Simulation summary

| Formula | System | Theory | Remark | Shortest bond length Si-Ni [Å] | Longest bond length Si-Ni [Å] | Bond length Si-Ga (to the adsorbate) [Å] |
|---|---|---|---|---|---|---|
| bare NiSi (010) substrate (Pnma axes, b < a, c) | surface Si atom (bonded to 4 Ni, and to Ga of the adsorbate; 0.1 Å above the adsorbate-free surface's top heavy atom) beside reacted GaMe3 (split into CH3Ga (on Ni and Si) and 2 × CH3 (on Si)), 0.89 nm⁻² coverage | r²SCAN+rVV10 | the thin slab distorts; the surface is metastable, as it has a lower form; other products may be lower | 2.25 | 2.40 | 2.50 |